DFT results

## Li3FeF5 (I41)
r²SCAN+U results
formation energy from the elements: -2.90 eV per atom